TiCl₄ adsorbed at the a-Al₂O₃ surface with an F density of 7.2 per nm² (undissociated, 0.90 molecules/nm²) was studied in r²SCAN+rVV10 (remark: partly dissociated, with a bond stretched by over 18%; one small patch, and a learned potential made the glass; the surface is metastable, as it has a lower form; a bond of the surface opens), where its adsorbate net charge from Bader analysis equals -0.42 e and its shift in the local vacuum level above the surface upon adsorption equals 0.15 eV.

The reaction Hf(NO3)4 → HfN4O11* + O* (in which further bonds part too) on bare Ru(0001) surface (supercell area 1.01 nm², p_gas = 10 Pa) was studied in transition-state theory on r²SCAN+rVV10 (remark: this method missed its lab check on sticking probabilities; an upper limit; no saddle was found; other bonds change too), where its log10 of net reaction events per site per second at 150 °C, disregarding competing reactions equals 4.1, its log10 of net reaction events per site per second at 250 °C, disregarding competing reactions equals 4.0, its log10 of net reaction events per site per second at 350 °C, disregarding competing reactions equals 4.0 and its log10 of net reaction events per site per second at 450 °C, disregarding competing reactions equals 4.0.

the polar Pca2₁ phase of HfO₂ with 6.25 cat.% Bi and compensating vacancies on 1.56% of O sites (fully relaxed Hf₃₀Bi₂O₆₃ supercell, one special quasi-random structure) was studied in r²SCAN+rVV10, where its effective coordination number (ECN) of Bi equals 6.1, its average length of bonds to Bi equals 2.302 Å, its effective coordination number (ECN) of Hf equals 6.7, its average length of bonds to Hf equals 2.130 Å, its effective coordination number (ECN) of O equals 3.4 and its average length of bonds to O equals 2.134 Å.

Within HSE06 on r²SCAN geometries, an O atom (bonded to 2 In and 2 Zn; 3.09 Å from the defect) at an O vacancy holding two H (charge +2; as one H on metal and a hydroxyl; the missing O was bonded to 2 In and 2 Zn; nearest metals In at 2.2 Å, In at 2.6 Å, Zn at 2.7 Å, Zn at 3.0 Å and In at 3.8 Å) in In-Ga-Zn oxide (amorphous, 2:1:2 metal atomic ratio) (remark: such values missed their lab check; a learned potential made the glass; the structure isn't a minimum in HSE06) is found to have a ¹⁷O C_Q of 2.40 MHz.

Within HSE06 on r²SCAN geometries, an In atom (bonded to 6 O; 3.96 Å from the defect) at interstitial H (charge -1; as H on metal; nearest metals In at 1.9 Å, In at 2.0 Å, Ga at 2.8 Å, Ga at 3.0 Å and In at 3.5 Å) in amorphous In-Ga-Zn oxide (In:Ga:Zn = 3:2:1) (remark: such values missed their lab check, which had only other elements; a learned potential made the glass; the structure isn't a minimum in HSE06; usually not the lowest form at this charge) is found to have a C_Q(¹¹⁵In) of 230 MHz.

diffusion of Ge through the fcc Al lattice was studied in DFT-PBEsol (remark: the same calculation in r2SCAN missed its lab check), where its activation energy of diffusion, Ea, with any defect formation energy included equals 1.29 eV.

the surface reaction CH₃OH_ads → CH₃_ads + OH_ads on Mo(110) with a F precoverage of 7.1 × 10¹⁴ atoms/cm² (surface cell area 1.12 nm²) was studied in RPBE//rev-vdW-DF2 (remark: the layer rearranges into a higher form than its reference, and a lower one may exist; the barrier may be too high, as the path starts above the reactants' lowest state), where its reverse activation barrier from the separately adsorbed products equals 2.11 eV.

Within detailed balance with unit sticking on RPBE//rev-vdW-DF2, WOBr adsorbed on W(110) (remark: the same calculation in rev-vdW-DF2 missed its lab check on binding energies) is found to have a lg(k_des/s⁻¹) at T = 200 °C of -37.9, a lg(k_des/s⁻¹) at T = 300 °C of -28.0 and a lg(k_des/s⁻¹) at T = 400 °C of -21.1.